tetragonal Ni<sub>5</sub>GaAs in P4/mmm, No. 123
functional: r²SCAN+DMFT at 600 K with a fixed double counting
magnetic-ion share of the DMFT DOS at the gap edge where that share is smaller (0 if gapless or if a wide band sets the gap): 0.00 %

tetragonal Sc<sub>4</sub>TaN<sub>5</sub> in I4/m, No. 87, double counting: following, bands: r2scan, kelvin: 600
functional: r²SCAN+DMFT at 600 K
magnetic-ion share of the DMFT DOS at the gap edge where that share is smaller (0 if gapless or if a wide band sets the gap): 0.00 %

kagome Fe3Sn2 in R-3m, u: 7.6, double counting: fixed, bands: r2scan, kelvin: 600
functional: r²SCAN+DMFT at 600 K with U = 7.6 eV and a fixed double counting
magnetic-ion share of the DMFT DOS at the gap edge where that share is smaller (0 if gapless or if a wide band sets the gap): 0.00 %

Mn3O4 in Pbcm
functional: PBEsol+DMFT at 600 K
magnetic-ion share of the DMFT DOS at the gap edge where that share is smaller (0 if gapless or if a wide band sets the gap): 60 %
site-averaged persistent magnetic moment μ_Mn in DMFT: 4.21 μB